At the PBEsol on r2SCAN+rVV10 geometries level, an antipolar Pbca ZrO₂ (100) slab in vacuum (6 cation layers) (Miller indices referred to a 10.1 × 5.3 × 5.1 Å cell, 2 HCl adsorbed per 27 Å² surface cell on each side) (remark: not checked against measurements; sensitive to the arrangement of H) shows an abs(E_vac(top face) − E_vac(bottom face)) of 0.00 eV.